amorphous InGaZnO4 quenched at 270 K/ps, Ga atom (bonded to 5 O; 3.85 Å from the defect) at an O vacancy holding one H (charge +1; as H on metal; the missing O was bonded to 2 In and 2 Ga; nearest metals Ga at 1.9 Å, In at 2.2 Å, Ga at 2.6 Å, In at 2.8 Å and In at 3.5 Å); r²SCAN (remark: such values missed their lab check; a learned potential made the glass); quadrupole coupling C_Q of ⁷¹Ga: 20.4 MHz; field-gradient asymmetry η: 0.05